Simulation summary

## tetragonal LaAu2Li2 (I4/mmm, #139), -1.6% biaxial strain in the (001) plane
PBEsol results
volume: 20.2 Å³/atom

## orthorhombic Ti6Nb3FeRu2 (Cmmm, #65), -4.5% uniaxial strain along [100]
HSE06 results
volume: 15.5 Å³/atom

## SrPbPCl (Pmm2)
rVV10 results
remark: without LO-TO splitting
highest zone-center phonon frequency: 265 cm-1

## trigonal InScPt2Ga2 (P-3m1, #164), at 5 GPa
LDA results
computed band gap: 0.00 eV

## HgZnSSe (P63mc)
PBEsol results
remark: doubtful: the gap is so narrow that the bands may be inverted
hole mass (harmonic mean over directions): 0.090 m_e

## tetragonal Y4CPb2 (I4/mmm, #139)
r²SCAN results
computed band gap: 0.00 eV

## monoclinic Ir7Ga3 (C2/m, #12), on the lattice of Co7Ga3
GAM results
remark: doubtful: a control may not isolate what it is meant to, or may not be quite as described
density of states within about 0.2 eV of the Fermi level: 0.531 states/eV per atom

## orthorhombic Au2Cu3NiIn2 (Amm2, #38)
r²SCAN results
lattice constant a: 4.436 Å
lattice constant b: 5.594 Å
lattice constant c: 9.842 Å
density: 11.87 g/cm³
mean distance to the nearest neighbour: 2.663 Å